First-principles data

Within r2SCAN+rVV10, Te₆O₁₁Cl₂ (Cmcm) is found to have a shear modulus μ of 28 GPa and an elastic modulus (E) of 70 GPa.
Within r2SCAN, Ti3Tc2Al (P4/mmm) is found to have a shear modulus μ of 78 GPa and an elastic modulus (E) of 203 GPa.
La₂BiO₂ (I4/mmm) was studied in r2SCAN, where its shear modulus μ equals 31 GPa and its elastic modulus (E) equals 81 GPa.
Within r2SCAN+rVV10, KBa₄Sb₃O (I4/mcm) is found to have a shear modulus μ of 19 GPa and an elastic modulus (E) of 47 GPa.
Ca₂PtIrO₆ (C2/m) was studied in r2SCAN, where its shear modulus μ equals 74 GPa and its elastic modulus (E) equals 194 GPa.
CrMoF6 (R-3) was studied in r2SCAN+U, where its shear modulus μ equals 31 GPa and its elastic modulus (E) equals 70 GPa.
Na₃Zn₂O₄ (Pnnm) was studied in r2SCAN+rVV10, where its shear modulus μ equals 39 GPa and its elastic modulus (E) equals 98 GPa.
Ba₄ZrO₆ (I4/mmm) was studied in r2SCAN, where its shear modulus μ equals 48 GPa and its elastic modulus (E) equals 123 GPa.
Within r2SCAN+rVV10, NiCd4In7Sn4As16 (I-4) is found to have a shear modulus μ of 26 GPa and an elastic modulus (E) of 68 GPa.
Within r2SCAN, Ca₂Pt₃O₈ (R3̄m) is found to have a shear modulus μ of 47 GPa and an elastic modulus (E) of 126 GPa.
Within r2SCAN+rVV10, GaAlSb₂ (P4̄m2) is found to have a shear modulus μ of 33 GPa and an elastic modulus (E) of 84 GPa.
MoB-type tungsten monoboride was studied in r2SCAN, where its shear modulus μ equals 221 GPa and its elastic modulus (E) equals 551 GPa. When WB (β, orthorhombic Bf CrB-type, Cmcm) is measured, the Young's modulus is 608 GPa.
InVCl3 (P63cm) was studied in r2SCAN+rVV10, where its shear modulus μ equals 7 GPa and its elastic modulus (E) equals 20 GPa.
Rh₃B (Cmcm) was studied in r2SCAN, where its shear modulus μ equals 84 GPa and its elastic modulus (E) equals 227 GPa.
LaAl2Ge2 (P-3m1) was studied in r2SCAN, where its shear modulus μ equals 39 GPa and its elastic modulus (E) equals 99 GPa.
HfAl4C4 (P-3m1) was studied in r2SCAN, where its shear modulus μ equals 134 GPa and its elastic modulus (E) equals 324 GPa.